Calculations on tetragonal Rh3ScY2 in #123 with r²SCAN yield a wavelength (dip in reflectance) of 450 nm and a reflectance (dip in reflectance) of 30 %. With r²SCAN+rVV10, we obtain for monoclinic ordered Hg0.5Cd0.5ReO4 in #12 a hole density of states mass of 11 m_e, an effective density of valence states at 300 K of 9.1e+20 per cm³ and a distance to the next valence band of 1.28 eV. With r²SCAN, we obtain for trigonal In2AuNi in #164 a shear modulus of 27.7 GPa, a Young's modulus of 76.0 GPa, a Poisson ratio of 0.37, a density of 10.2 g/cm³, a hydrostatic bulk modulus of 97.1 GPa and a universal anisotropy index of 2.1. Calculations on monoclinic C12H10CdCl2N6S2 in #13 with r²SCAN+rVV10 shifted to the HSE06 gap yield a computed onset above band gap of 0.30 eV, an onset of direct absorption at 10 per μm of 1.50 eV, a direct absorption at 589 nm of 0.00 per μm and an efficiency of an ideal solar cell 0.5 μm thick by direct absorption of 17.4 %. With r²SCAN, we obtain for MgHf3N4 in Pm-3m a plasma frequency of 6.71 eV, a rms Fermi velocity of 11.7 ×10⁵ m/s and a resistivity times mean free path of 12.8 ×10⁻¹⁶ Ω m². Calculations on tetragonal ZnK3F5 in #140 with r²SCAN yield an energy above hull of 63 meV/atom, a cohesive energy of 3.76 eV/atom and a density of 3.09 g/cm³. Calculations on tetragonal Cu2O2F in #139 with r²SCAN yield an interband ε2 (3 eV) of 3.0 and an interband ε2 (5 eV) of 0.47. Calculations on monoclinic MnS2 in #12 with HSE06 yield a computed least direct gap of 1.10 eV.